First-principles data

Within PBEsol on r²SCAN geometries, a Ta-for-Sc substitution in cubic scandium trialuminide (Pm-3m) (remark: not checked against measurements) is found to have a solution energy of Ta relative to bulk Ta and bulk Sc of 1.14 eV.
an extra Cs atom in organosilicate glass (SiCOH) with two methyl groups to three Si (charge +1, Fermi level at mid-gap, mean over cells' lowest sites) was studied in PBEsol on r²SCAN geometries (remark: not checked against measurements; the glass is a bond-switching model), where its solution energy referenced to bulk Cs equals -1.94 eV and its insertion energy relative to an isolated Cs atom equals -2.72 eV.
Within r²SCAN on r²SCAN+rVV10 geometries, one H2O molecule in amorphous TiO2 network (energetically preferred site in one glass model, centered 1.9 Å from the nearest atom of the unperturbed network, closest approach H–O at 1.45 Å) (remark: not checked against measurements; a learned potential made the glass; for the intact gas, which may also react with the glass) is found to have a binding energy of the dissolved species in the host (free gas as zero, negative if bound) of -0.42 eV.
One HF molecule in amorphous SiO2 (at one cell's lowest site, centred 2.49 Å from the nearest atom of the undisturbed glass, closest contact H to O 1.60 Å) was studied in r²SCAN on r²SCAN+rVV10 geometries (remark: not checked against measurements; a learned potential made the glass), where its binding energy of the dissolved species in the host (free gas as zero, negative if bound) equals -0.35 eV.
Within RPBE on rescaled r²SCAN geometries, interstitial H in orthorhombic molybdenum mononitride (Pnma) (energetically most favorable site, gaseous H2 as the H reservoir) (remark: not checked against measurements; the defect's cell may have distorted, which slightly raises its energy) is found to have a solution energy E_sol excluding zero-point energy of 2.08 eV and a solution energy E_sol with r²SCAN ZPE of 2.20 eV.
Within PBEsol on r²SCAN geometries, an interstitial Ga solute atom in hydrogenated amorphous silicon carbonitride SiCN:H (21% H) (charge state +3, E_F at midgap, averaged over the lowest-energy site of each cell) (remark: not checked against measurements; the glass is a bond-switching model; the guest binds to a flaw of the glass in some cells; the glass settled further in some cells) is found to have a solution energy referenced to bulk Ga of 2.52 eV and an insertion energy relative to an isolated Ga atom of -0.54 eV.
A Pt-for-W substitution in tetragonal tungsten silicide (I4/mmm) was studied in PBEsol on r²SCAN geometries (remark: not checked against measurements; may not be converged with the cell's size), where its solution energy of Pt relative to bulk Pt and bulk W equals 1.91 eV.
A W-for-Ti substitution in cubic RuTi (Pm-3m) (chemical potentials bounded by the elemental phases or spontaneous vacancy formation, competing compounds not considered) was studied in optB86b-vdW on r²SCAN geometries (remark: not checked against measurements), where its W impurity formation energy in the Ru-rich limit, referenced to bulk W equals 0.27 eV and its W impurity formation energy in the Ti-rich limit, referenced to bulk W equals 1.80 eV.
Within PBEsol on r²SCAN geometries, Si on C's site in WC (P-6m2) (rich limits set by the pure elements or spontaneous vacancies, ignoring other compounds) (remark: not checked against measurements) is found to have a Si impurity formation energy in the W-rich limit, referenced to bulk Si of 2.96 eV and a Si impurity formation energy in the C-rich limit, referenced to bulk Si of 3.45 eV.
Within DFT (r2SCAN), interstitial P in orthorhombic titanium disilicide (Fddd) (most stable site, P takes a site of Si and pushes that atom out, P next to 4 Si and 4 Ti, host Si displaced off the lattice sites, P taken from P2 gas) (remark: not checked against measurements; a lower, broken-up form of the interstitial isn't counted) is found to have a solution energy E_sol excluding zero-point energy of 1.24 eV and a dissolution energy including zero-point vibrational energy of 1.27 eV.
Within PBEsol on rescaled r²SCAN geometries, Cl trapped at a vacancy of Ni in NiAl (Pm-3m) (Cl next to 8 Al and 6 Ni, including the vacancy's formation, Cl taken from Cl2 gas, removed Ni referred to the pure element) (remark: not checked against measurements) is found to have a solution energy E_sol excluding zero-point energy of 3.22 eV and a solution energy E_sol with r²SCAN ZPE of 3.22 eV.
Within PBEsol on r²SCAN geometries, Mo interstitial in a-AlN (charge state +4, E_F at midgap, averaged over the lowest-energy site of each cell) (remark: not checked against measurements; a learned potential made the glass) is found to have a solution energy referenced to bulk Mo of 4.91 eV and an insertion energy relative to an isolated Mo atom of -2.20 eV.
an extra Mo atom in amorphous TaC (relaxed from the largest voids, mean over sites) was studied in PBEsol on r²SCAN geometries (remark: not checked against measurements; a learned potential made the glass; the glass settled further at some sites), where its solution energy referenced to bulk Mo equals -0.92 eV.
Within PBEsol on r²SCAN geometries, In interstitial in a-Si3N4 (charge state +1, E_F at midgap, averaged over the lowest-energy site of each cell) (remark: not checked against measurements; a learned potential made the glass; the guest binds to a flaw of the glass in some cells; the glass settled further in some cells) is found to have a solution energy referenced to bulk In of 1.25 eV and an insertion energy relative to an isolated In atom of -1.47 eV.
an extra Ga atom in amorphous SiOₓ with x = 1.5 (q = 0, average of the lowest-energy sites of the cells) was studied in DFT (r2SCAN) (remark: not checked against measurements; the glass is a bond-switching model; the glass settled further in some cells), where its solution energy referenced to bulk Ga equals 1.98 eV and its insertion energy relative to an isolated Ga atom equals -0.86 eV.
Within PBEsol on r²SCAN geometries, an Au-for-C substitution in cubic tantalum monocarbide (Fm-3m) (remark: not checked against measurements) is found to have an E_sol(Au), μ_Au = E_bulk(Au), μ_C = E(diamond) of 5.34 eV.